Calculated properties

Crystal & Case & Theory & Remark & Result \\
\hline
rutile germania & $\mathrm{P_{i}}$ defect, μ_P = 0 eV referenced to elemental P & r²SCAN with HSE06 band edges + a hydrogenic model with r²SCAN's band mass & a lower state may be missing; not checked against measurements & formation energy in the +2 charge state with the Fermi level at the valence band maximum -0.13 eV \\
hydroxylated α-Al2O3(0001), with 15.3 bridging OH per nm² & C atom (in C4H10O2Sb; bonded to 3 H and C; one of 2 alike) of the adsorbed product of the step O-H* + Sb(OEt)3 → O-Sb(OEt)2* + EtOH, coverage 0.73 per nm² & HSE06 ΔSCF on r²SCAN+rVV10 geometries & not checked against measurements; the product may have lower forms; less sure, as electrons probably drifted into a level that the hole pulls down & core-level C 1s binding-energy shift (relative to C bonded to 3 H and C in gaseous Sb(OEt)3) -1.16 eV \\